Tc₂CoRbO₈ [P3̄]
functional: r2SCAN+U
heat of formation: -1.68 eV per atom